Calculated properties

Q: What does DFT (r2SCAN) give for BaGaAsF (P4/nmm)?
A: The average Ba Bader charge is 1.57 e, the average Ga Bader charge is 0.30 e, the average As Bader charge is -1.00 e and the average F Bader charge is -0.87 e.

Task: estimate the DFT (r2SCAN) result for La2RuOsP2O2 (P-4m2).
Answer: average La Bader charge 2.02 e, average Ru Bader charge -0.10 e, average Os Bader charge -0.26 e, average P Bader charge -0.49 e and average O Bader charge -1.35 e

Task: estimate the r2SCAN+U result for WP2O7 (P2_1).
Answer: average W Bader charge 2.68 e, average P Bader charge 3.90 e and average O Bader charge -1.50 e

Task: estimate the r2SCAN+rVV10 result for strontium scandium antimonide (Sr2ScSb2) (Ibam).
Answer: average Sr Bader charge 1.40 e, average Sc Bader charge 1.27 e and average Sb Bader charge -2.03 e

Q: What does DFT (r2SCAN) give for barium hafnium copper phosphide (BaHf2CuP4) (Cmcm)?
A: The average Ba Bader charge is 1.34 e, the average Hf Bader charge is 1.94 e, the average Cu Bader charge is 0.22 e and the average P Bader charge is -1.36 e.

Task: estimate the r2SCAN+U result for CoMnFeO4 (P4122).
Answer: average Co Bader charge 1.38 e, average Mn Bader charge 1.82 e, average Fe Bader charge 1.91 e and average O Bader charge -1.28 e

Q: What does DFT (r2SCAN) give for Ca2AlTiSi2O9F (P-1)?
A: The average Ca Bader charge is 1.64 e, the average Al Bader charge is 2.62 e, the average Ti Bader charge is 2.40 e, the average Si Bader charge is 3.31 e, the average O Bader charge is -1.56 e and the average F Bader charge is -0.91 e.

Task: estimate the r2SCAN+rVV10 result for RbVPS5 (C2/m).
Answer: average Rb Bader charge 0.84 e, average V Bader charge 1.60 e, average P Bader charge 1.74 e and average S Bader charge -0.84 e

Task: estimate the r2SCAN+U+rVV10 result for V3SCl7 (Cm).
Answer: average V Bader charge 1.72 e, average S Bader charge -0.89 e and average Cl Bader charge -0.61 e

Task: estimate the r2SCAN+rVV10 result for rubidium potassium protactinium sulfide (Rb2KPaS4) (P2/m).
Answer: average Rb Bader charge 0.81 e, average K Bader charge 0.79 e, average Pa Bader charge 2.35 e and average S Bader charge -1.19 e

Q: What does DFT (r2SCAN) give for hafnium zinc germanide (Hf4ZnGe) (P4/mcc)?
A: The average Hf Bader charge is 0.75 e, the average Zn Bader charge is -1.38 e and the average Ge Bader charge is -1.61 e.

Q: What does DFT (r2SCAN) give for strontium palladium bismuth arsenide (SrPd4BiAs2) (P4/mmm)?
A: The average Sr Bader charge is 1.44 e, the average Pd Bader charge is -0.32 e, the average Bi Bader charge is 0.45 e and the average As Bader charge is -0.31 e.

Task: estimate the DFT (r2SCAN) result for Ca2Ir2GaAl intermetallic (Ibam).
Answer: average Ca Bader charge 1.36 e, average Ir Bader charge -2.55 e, average Ga Bader charge 0.45 e and average Al Bader charge 1.93 e

Q: What does DFT (r2SCAN) give for Mg2AgIn intermetallic (I4/mmm)?
A: The average Mg Bader charge is 1.51 e, the average Ag Bader charge is -1.44 e and the average In Bader charge is -1.58 e.

Task: estimate the DFT (r2SCAN) result for Sc2PtGa8 (P4/mmm).
Answer: average Sc Bader charge 1.43 e, average Pt Bader charge -1.43 e and average Ga Bader charge -0.18 e

Task: estimate the DFT (r2SCAN) result for Ag4ZnSn (P4/mmm).
Answer: average Ag Bader charge -0.10 e, average Zn Bader charge 0.32 e and average Sn Bader charge 0.09 e